Crystal & Space group & Case & Functional & Remark & Result \\
\hline
triclinic Sr$_4$YBi$_2$AlO$_{12}$ & P$\bar{1}$ & - & G0W0 with the Bethe-Salpeter equation (from r²SCAN) & - & energy of the lowest direct exciton by G0W0 and the Bethe-Salpeter equation 3.14 eV; theoretical binding energy of the exciton that the optical gap counts 0.49 eV \\
Ca1 Ge3 Y1 & P2$_{1}$/m & - & r2SCAN & - & net moment 0.0 μB/atom \\
monoclinic MnIn$_{22}$SiAs$_8$Se$_{24}$ & Cm & (021)-oriented surface & r²SCAN+rVV10 & perhaps lowered by a distortion & surface energy 0.6 J/m2 \\
half-Heusler titanium cobalt antimonide & - & (111)-oriented surface, spin polarization neglected & r2SCAN & may be polar & surface energy 2.0 J/m2 \\
tetragonal LuPa$_3$N$_4$ & P4/nmm & (001)-oriented surface & PBEsol & - & surface energy 1.6 J/m2 \\
Ca4PrTb3Al4Te16 & P1 & - & HSE06 & 4f levels left out & theoretical band gap 1.9 eV \\
tetragonal NbSn$_2$ & I4/mcm & - & r2SCAN & - & bulk modulus 103 GPa \\
orthorhombic barium zinc oxysulfide & Cmcm & - & r2SCAN & - & energy of formation -2.0 eV/atom \\
Be8BCl3F16 & P2 & - & r2SCAN & - & energy of formation -3.1 eV/atom \\
orthorhombic gadolinium scandium oxide & - & - & HSE06 & - & theoretical band gap 6.2 eV \\
Na2Y2B2TeO10 & P21/c & (010) surface & r2SCAN & - & surface energy 0.8 J/m2 \\
K2(NO2)(NO3) & C2 & no spin & r2SCAN & - & density 2.11 g/cm³; cohesive energy 3.84 eV/atom \\
trigonal Sc$_2$IrTe$_6$ & P$\bar{3}$m1 & (0001)-oriented surface & r²SCAN+rVV10 & - & work function 6.0 eV \\
NaMoSeS & P-1 & - & r2SCAN & - & net moment 0.0 μB/atom \\
Ba2ScS3 & C2/m & - & r²SCAN+rVV10 & - & net moment 0.0 μB/atom \\
orthorhombic TaNbO$_5$ & Pnma & - & r2SCAN & - & density 6.04 g/cm³; energy above competing phases 17 meV/atom; cohesive energy 7.06 eV/atom \\
trigonal YAg$_3$Sc$_2$S$_6$ & P31m & - & r2SCAN & - & net moment 0.0 μB/atom \\
triclinic Ag$_3$PdIn$_2$(SO$_4$)$_6$ & P$\bar{1}$ & - & r²SCANh & - & theoretical band gap 1.2 eV \\
TaNbSi & Pnma & (210) surface & r2SCAN & on (210), next to Nb and Ta & energy of CH4's fragments side by side in r2SCAN -1.53 eV \\
Sr15SiO16 & R3m & - & r2SCAN & - & net moment 0.0 μB/atom \\
orthorhombic MnFeB & Fmmm & (311)-oriented surface & r2SCAN & - & work function 4.4 eV \\
hexagonal ThGa$_4$ & P6/mmm & - & r2SCAN & - & volume 22 Å³/atom \\
triclinic Ca$_{12}$CoMn$_3$Zr$_{16}$O$_{48}$ & P1 & - & r2SCAN & the magnetic order is undecided & largest atomic moment 4.18 μB; magnetisation 0.09 T; lead of parallel spins over the best other order -3 meV per magnetic atom \\
scheelite SrWO4 & I41/a & interstitial Cl & the study of a defect (r²SCAN, against HSE06's band edges) & - & defect's formation energy in mid-gap, under the growth that favours it 3.15 eV; mid-gap cost of interstitial Cl from its element 1.95 eV \\
SnSiO3 & R-3 & - & r2SCAN & - & net moment 0.0 μB/atom \\
rhombohedral Y$_2$Mg$_2$NiCuBi$_4$ & R3m & (01$\bar{1}$2)-oriented surface, spin polarization neglected & r²SCAN+rVV10 & - & surface energy 1.0 J/m2 \\
tetragonal LiBaAgSnS$_4$ & I$\bar{4}$ & vacant sulfur site & the study of a defect in DD-RSH-CAM (with r²SCAN+rVV10's lattice and size correction) & - & defect's donor level by DD-RSH-CAM, below the conduction-band bottom 2.46 eV; distance of the anion vacancy's deepest level from a band edge, by DD-RSH-CAM 0.84 eV \\
Hf2W3Al & R-3m & - & r2SCAN & - & shear modulus 77 GPa; Young's modulus 204 GPa \\
fergusonite holmium orthoniobate & - & - & r2SCAN & 4f moments left out & net moment 0.0 μB/atom \\
monoclinic AuHf$_8$C$_4$PBr$_7$ & Cm & - & r2SCAN & - & shear modulus 21 GPa; Young's modulus 57 GPa \\
rhombohedral Mg$_2$TiB$_4$ & R$\bar{3}$m & - & r2SCAN & - & shear modulus 94 GPa; Young's modulus 230 GPa \\
tetragonal Ni$_2$Pd$_4$Pt$_3$ & I4mm & - & r2SCAN & - & density 14.68 g/cm³; energy above competing phases 1 meV/atom; cohesive energy 4.83 eV/atom; states at Fermi level 0.76 per eV per atom \\